Simulation summary

## Rh-Co compound RhCo3 (#194), neutral C at an interstitial site, supercell of 24 atoms, under cobalt-rich conditions
PBEsol results
formation energy: 0.60 eV

## strontium arsenide (#71), (100) facet, 13.7 Å slab
r²SCAN results
calculated Eg: 0.00 eV